First-principles data

Be and Hf co-doped wurtzite AlN (8.33% and 8.33% of cation sites, respectively), σ = 0, single SQS configuration, Al<sub>40</sub>Be<sub>4</sub>Hf<sub>4</sub>N<sub>48</sub> / r²SCAN+rVV10 / effective coordination of N atoms 3.9 / average first-shell bond length of N 1.897 Å
layered hexagonal Al<sub>0.75</sub>Sc<sub>0.25</sub>N doped with 8.33 cat% La, held flat, film constrained in plane to the (0001) net of the wurtzite phase, equibiaxial strain -1%, alloy modeled by one Al<sub>32</sub>Sc<sub>12</sub>La<sub>4</sub>N<sub>48</sub> SQS / r²SCAN+rVV10 / effective coordination of N atoms 3.1 / average first-shell bond length of N 1.870 Å
layered hexagonal Al<sub>0.75</sub>Sc<sub>0.25</sub>N (layers constrained to be planar) doped with 18.8% Mg on the cation sublattice and charge-compensated by 6.25% vacancies on the N sublattice, σ = 0, single SQS configuration, Al<sub>27</sub>Sc<sub>12</sub>Mg<sub>9</sub>N<sub>45</sub> / r²SCAN+rVV10 / effective coordination of N atoms 4.4 / average first-shell bond length of N 2.004 Å
AlN:Ca,Ti (4.17 and 4.17 cat%, respectively), layered hexagonal structure with the layers fixed flat, σ = 0, single SQS configuration, Al<sub>44</sub>Ca<sub>2</sub>Ti<sub>2</sub>N<sub>48</sub> / r²SCAN+rVV10 / effective coordination of N atoms 4.6 / average first-shell bond length of N 1.957 Å
cubic zinc-blende GaN with 4.17% of the cations substituted by Zn and 4.17% by Ti, σ = 0, single SQS configuration, Ga<sub>44</sub>Zn<sub>2</sub>Ti<sub>2</sub>N<sub>48</sub> / r²SCAN+rVV10 / effective coordination of N atoms 4.0 / average first-shell bond length of N 1.946 Å
rock salt Al0.67Sc0.33N with Gd on 8.33% of the cation sites, stress-free, one quasi-random Al28Sc16Gd4N48 cell / r²SCAN+rVV10 / effective coordination of N atoms 5.5 / average first-shell bond length of N 2.124 Å
calcium and hafnium co-doped AlN, rocksalt phase, at 12.5% and 12.5% of the cation sites, respectively, σ = 0, single SQS configuration, Al<sub>36</sub>Ca<sub>6</sub>Hf<sub>6</sub>N<sub>48</sub> / r²SCAN+rVV10 / effective coordination of N atoms 5.4 / average first-shell bond length of N 2.085 Å
zinc and silicon co-doped AlN, rocksalt phase, at 25% and 25% of the cation sites, respectively, σ = 0, single SQS configuration, Al<sub>24</sub>Zn<sub>12</sub>Si<sub>12</sub>N<sub>48</sub> / r²SCAN+rVV10 / effective coordination of N atoms 5.5 / average first-shell bond length of N 2.006 Å
boron-doped zinc blende Ga<sub>0.75</sub>Sc<sub>0.25</sub>N, 12.5 at.% on the cation sublattice, σ = 0, single SQS configuration, Ga<sub>30</sub>Sc<sub>12</sub>B<sub>6</sub>N<sub>48</sub> / r²SCAN+rVV10 / effective coordination of N atoms 3.1 / average first-shell bond length of N 1.840 Å
Zn and Ti co-doped wurtzite AlN (16.7% and 16.7% of cation sites, respectively), (0001) epitaxial film, -2% biaxial strain, alloy modeled by one Al<sub>32</sub>Zn<sub>8</sub>Ti<sub>8</sub>N<sub>48</sub> SQS / r²SCAN+rVV10 / effective coordination of N atoms 3.9 / average first-shell bond length of N 1.895 Å
Zn and Si co-doped wurtzite GaN (8.33% and 8.33% of cation sites, respectively), (0001) epitaxial film, -2% biaxial strain, alloy modeled by one Ga<sub>40</sub>Zn<sub>4</sub>Si<sub>4</sub>N<sub>48</sub> SQS / r²SCAN+rVV10 / effective coordination of N atoms 3.8 / average first-shell bond length of N 1.904 Å
indium-doped zinc blende Al<sub>0.75</sub>Sc<sub>0.25</sub>N, 2.08 at.% on the cation sublattice, σ = 0, single SQS configuration, Al<sub>35</sub>Sc<sub>12</sub>InN<sub>48</sub> / r²SCAN+rVV10 / effective coordination of N atoms 3.8 / average first-shell bond length of N 1.938 Å